Simulation summary

crystal  space group  system  functional  formation energy E_f [eV]
IrZr6Sb2  No. 157  neutral Zr on the Sb site, 27-atom cell, μi = μi(pure element)  PBEsol  3.0